- Ba2Bi4Sn (I4/mmm, #139): r2SCAN+rVV10 principal EFG component Vzz at the Ba site 5.12 ×10²¹ V/m², Ba-site field-gradient asymmetry parameter 0.05, abs(CQ) for Ba 29.2 MHz, highest NQR transition frequency for Ba 14.6 MHz, principal EFG component Vzz at the Sn site 20.3 ×10²¹ V/m², Sn-site field-gradient asymmetry parameter 0.00
- C28H28Br2N2O12 (P-1, #2): r2SCAN+rVV10 principal EFG component Vzz at the N site 2.12 ×10²¹ V/m², N-site field-gradient asymmetry parameter 0.32, abs(CQ) for N 1.05 MHz, highest NQR transition frequency for N 0.871 MHz, principal EFG component Vzz at the Br site 76.9 ×10²¹ V/m², Br-site field-gradient asymmetry parameter 0.16
- CuNiAsS2 (Cmc21): r2SCAN principal EFG component Vzz at the Cu site -2.50 ×10²¹ V/m², Cu-site field-gradient asymmetry parameter 0.90, abs(CQ) for Cu 13.3 MHz, highest NQR transition frequency for Cu 7.51 MHz, principal EFG component Vzz at the Ni site -0.98 ×10²¹ V/m², Ni-site field-gradient asymmetry parameter 0.68
- Al4CoNi3 (P4/mmm, #123): r2SCAN principal EFG component Vzz at the Co site 0.55 ×10²¹ V/m², Co-site field-gradient asymmetry parameter 0.00, abs(CQ) for Co 5.61 MHz, highest NQR transition frequency for Co 1.20 MHz
- CoPd2Se4 (Imma, #74): r2SCAN principal EFG component Vzz at the Co site -2.19 ×10²¹ V/m², Co-site field-gradient asymmetry parameter 0.68, abs(CQ) for Co 22.2 MHz, highest NQR transition frequency for Co 4.53 MHz
- Fe2IrPd (P4/mmm, #123): r2SCAN principal EFG component Vzz at the Fe site 0.36 ×10²¹ V/m², Fe-site field-gradient asymmetry parameter 0.00, principal EFG component Vzz at the Pd site 3.33 ×10²¹ V/m², Pd-site field-gradient asymmetry parameter 0.00, abs(CQ) for Pd 53.1 MHz, highest NQR transition frequency for Pd 15.9 MHz
- Al3Zr5 (P6_3/mcm, #193): r2SCAN principal EFG component Vzz at the Al site 1.17 ×10²¹ V/m², Al-site field-gradient asymmetry parameter 0.58, abs(CQ) for Al 4.14 MHz, highest NQR transition frequency for Al 1.17 MHz
- In2Y2Zn (Amm2, #38): r2SCAN principal EFG component Vzz at the Zn site 3.71 ×10²¹ V/m², Zn-site field-gradient asymmetry parameter 0.64, abs(CQ) for Zn 10.9 MHz, highest NQR transition frequency for Zn 3.07 MHz
- Br4Cs2Zn (Pnma, #62): r2SCAN+rVV10 principal EFG component Vzz at the Zn site 0.68 ×10²¹ V/m², Zn-site field-gradient asymmetry parameter 0.20, abs(CQ) for Zn 2.00 MHz, highest NQR transition frequency for Zn 0.597 MHz
- ReGaGe (I4mm): r2SCAN principal EFG component Vzz at the Re site -15.0 ×10²¹ V/m², Re-site field-gradient asymmetry parameter 0.00, abs(CQ) for Re 703 MHz, highest NQR transition frequency for Re 211 MHz, principal EFG component Vzz at the Ga site -4.50 ×10²¹ V/m², Ga-site field-gradient asymmetry parameter 0.00
- Te4ThTl4 (C2/m, #12): r2SCAN+rVV10 principal EFG component Vzz at the Th site 8.21 ×10²¹ V/m², Th-site field-gradient asymmetry parameter 0.95, abs(CQ) for Th 618 MHz, highest NQR transition frequency for Th 165 MHz
- Ca2CeThAs4 (P2/m): r2SCAN+rVV10 principal EFG component Vzz at the Th site 7.83 ×10²¹ V/m², Th-site field-gradient asymmetry parameter 0.07, abs(CQ) for Th 589 MHz, highest NQR transition frequency for Th 177 MHz
- AgN2NaO6 (C2/c, #15): r2SCAN principal EFG component Vzz at the Na site 0.42 ×10²¹ V/m², Na-site field-gradient asymmetry parameter 0.82, abs(CQ) for Na 1.06 MHz, highest NQR transition frequency for Na 0.589 MHz, principal EFG component Vzz at the Ag site -3.51 ×10²¹ V/m², Ag-site field-gradient asymmetry parameter 0.86
- Cr4Ir5Zn (P4/mmm, #123): r2SCAN principal EFG component Vzz at the Zn site -1.17 ×10²¹ V/m², Zn-site field-gradient asymmetry parameter 0.00, abs(CQ) for Zn 3.44 MHz, highest NQR transition frequency for Zn 1.03 MHz
- O4Y2Zn (Fd-3m, #227): r2SCAN principal EFG component Vzz at the Y site 1.06 ×10²¹ V/m², Y-site field-gradient asymmetry parameter 0.00, principal EFG component Vzz at the Zn site 0.00 ×10²¹ V/m², principal EFG component Vzz at the O site 5.67 ×10²¹ V/m², O-site field-gradient asymmetry parameter 0.00, abs(CQ) for O 3.51 MHz
- Mg6Pd5Sn (Immm, #71): r2SCAN principal EFG component Vzz at the Sn site -3.91 ×10²¹ V/m², Sn-site field-gradient asymmetry parameter 0.22
- Cl2FInV (P4/mmm, #123): r2SCAN+U principal EFG component Vzz at the In site -0.78 ×10²¹ V/m², In-site field-gradient asymmetry parameter 0.00, abs(CQ) for In 14.6 MHz, highest NQR transition frequency for In 2.43 MHz, principal EFG component Vzz at the V site -6.24 ×10²¹ V/m², V-site field-gradient asymmetry parameter 0.00
- Nd4GeO8 (Pnma): r2SCAN principal EFG component Vzz at the Ge site 2.54 ×10²¹ V/m², Ge-site field-gradient asymmetry parameter 0.32, abs(CQ) for Ge 12.0 MHz, highest NQR transition frequency for Ge 1.99 MHz
- Ni2Pd3Cu (P4/mmm): r2SCAN principal EFG component Vzz at the Ni site 4.13 ×10²¹ V/m², Ni-site field-gradient asymmetry parameter 0.00, abs(CQ) for Ni 16.2 MHz, highest NQR transition frequency for Ni 8.09 MHz, principal EFG component Vzz at the Cu site -0.65 ×10²¹ V/m², Cu-site field-gradient asymmetry parameter 0.00
- Fe2PSiZr (I4mm, #107): r2SCAN principal EFG component Vzz at the Si site 2.62 ×10²¹ V/m², Si-site field-gradient asymmetry parameter 0.00, principal EFG component Vzz at the P site 2.92 ×10²¹ V/m², P-site field-gradient asymmetry parameter 0.00
- Co3TiO8 (P63mc): r2SCAN+U principal EFG component Vzz at the Co site -19.7 ×10²¹ V/m², Co-site field-gradient asymmetry parameter 0.01, abs(CQ) for Co 200 MHz, highest NQR transition frequency for Co 42.8 MHz, principal EFG component Vzz at the Ti site -2.29 ×10²¹ V/m², Ti-site field-gradient asymmetry parameter 0.08
- NaSe2Tb (R-3m, #166): r2SCAN+rVV10 principal EFG component Vzz at the Na site -0.083 ×10²¹ V/m², Na-site field-gradient asymmetry parameter 0.00, abs(CQ) for Na 0.210 MHz, highest NQR transition frequency for Na 0.105 MHz, principal EFG component Vzz at the Se site 0.00 ×10²¹ V/m²
- Ge2O8PaRb3 (P-3m1, #164): r2SCAN principal EFG component Vzz at the Pa site 6.12 ×10²¹ V/m², Pa-site field-gradient asymmetry parameter 0.00, principal EFG component Vzz at the Ge site -10.7 ×10²¹ V/m², Ge-site field-gradient asymmetry parameter 0.00, abs(CQ) for Ge 50.5 MHz, highest NQR transition frequency for Ge 8.42 MHz
- CGeLaRu2 (Cmcm, #63): r2SCAN principal EFG component Vzz at the C site -2.98 ×10²¹ V/m², C-site field-gradient asymmetry parameter 0.19
- I6KNa2Tl3 (C2/m, #12): r2SCAN+rVV10 principal EFG component Vzz at the K site 0.55 ×10²¹ V/m², K-site field-gradient asymmetry parameter 0.67, abs(CQ) for K 0.807 MHz, highest NQR transition frequency for K 0.432 MHz, principal EFG component Vzz at the Na site -0.167 ×10²¹ V/m², Na-site field-gradient asymmetry parameter 0.49
- AcGeO6Sb (P-31c, #163): r2SCAN principal EFG component Vzz at the Sb site 3.20 ×10²¹ V/m², Sb-site field-gradient asymmetry parameter 0.00, abs(CQ) for Sb 42.1 MHz, highest NQR transition frequency for Sb 12.6 MHz, principal EFG component Vzz at the O site -7.36 ×10²¹ V/m², O-site field-gradient asymmetry parameter 0.93
- MoSn3Ti12 (Pmmm, #47): r2SCAN principal EFG component Vzz at the Mo site 10.8 ×10²¹ V/m², Mo-site field-gradient asymmetry parameter 0.07, abs(CQ) for Mo 5.75 MHz, highest NQR transition frequency for Mo 1.72 MHz
- ZrFe6Al6 (Immm): r2SCAN principal EFG component Vzz at the Zr site -3.07 ×10²¹ V/m², Zr-site field-gradient asymmetry parameter 0.15, abs(CQ) for Zr 13.1 MHz, highest NQR transition frequency for Zr 3.90 MHz
- Ag2FeO8RbV2 (P-3, #147): r2SCAN+U principal EFG component Vzz at the Rb site -2.79 ×10²¹ V/m², Rb-site field-gradient asymmetry parameter 0.00, abs(CQ) for Rb 9.00 MHz, highest NQR transition frequency for Rb 4.50 MHz, principal EFG component Vzz at the Ag site 1.32 ×10²¹ V/m², Ag-site field-gradient asymmetry parameter 0.01
- B2GeTa5 (I4/mcm, #140): r2SCAN principal EFG component Vzz at the Ge site 4.30 ×10²¹ V/m², Ge-site field-gradient asymmetry parameter 0.00, abs(CQ) for Ge 20.4 MHz, highest NQR transition frequency for Ge 3.40 MHz, principal EFG component Vzz at the B site 0.74 ×10²¹ V/m², B-site field-gradient asymmetry parameter 0.16
- Al3Mg2Pt2 (C2/m, #12): r2SCAN principal EFG component Vzz at the Mg site -1.99 ×10²¹ V/m², Mg-site field-gradient asymmetry parameter 0.47, abs(CQ) for Mg 9.55 MHz, highest NQR transition frequency for Mg 2.75 MHz
- F2Ge (C2/c, #15): r2SCAN+rVV10 principal EFG component Vzz at the Ge site -18.8 ×10²¹ V/m², Ge-site field-gradient asymmetry parameter 0.61, abs(CQ) for Ge 89.1 MHz, highest NQR transition frequency for Ge 14.4 MHz, principal EFG component Vzz at the F site 9.24 ×10²¹ V/m², F-site field-gradient asymmetry parameter 0.62